Simulation summary

Hf substituting for Nb (next to 12 Al) in Ti3Nb3Al10 in Cmmm (1 in 6) was studied in HSEsol, where its average DOS within approximately ±0.4 eV of the Fermi level equals 0.367 states/eV per atom.

Within TASK, a 2D slab of rhombohedral HfTeHI in R3m (number of layers: 1) is found to have a m<sub>e</sub>* of 1.53 mₑ.